Crystal & Symmetry & Method & me* [m₀] \\
\hline
NaLi2AgI4 & Ama2 & r2SCAN+D3(BJ)-ATM & 0.31 \\
ordered Ga0.5Al0.5As & R3m & revTPSS & 0.07 \\